Calculations on Al substituting for Sn (site 3 of 3) in Sn3TiS4Se4 [Pm, #6] (sublattice concentration 1/6) with rVV10 yield an energy of substitution of -0.81 eV. With HSE06+D3(BJ), we obtain for Bi substituting for S (site 2 of 3) in Nb2PdS6 [C2/m, #12] (sublattice concentration 1/18) an energy of substitution of 2.17 eV. Calculations on Y substituting for Zr in CuPd9Zr2 [P4/mmm, #123] (sublattice concentration 1/4) with PET-OMat-S (machine-learned potential) yield an energy of substitution of 0.12 eV. Calculations on Zn substituting for Mo in Mo2Ga2C [P63/mmc] (1 in 16) with PET-MAD-S 1.6 (machine-learned potential) yield an energy of substitution of 1.33 eV. Calculations on Mn substituting for Ir in BaIrNiSi2 [I-4m2] (1 in 5) with PET-OMat-S (machine-learned potential) yield an energy of substitution of 1.15 eV. Calculations on Pb substituting for Sn in SnCaS2 [P4/nmm, #129] (sublattice concentration 1/8) with r2SCAN yield an energy of substitution of -0.55 eV. Calculations on Br substituting for Cl (2-fold site) in MnKCl3 [I4/mcm, #140] (sublattice concentration 1/24) with HSE06 yield an energy of substitution of 0.43 eV. With PBEsol, we obtain for Te substituting for Li in ferroelectric NbLiO3 [R3c, #161] (sublattice concentration 1/8) an energy of substitution of 7.52 eV.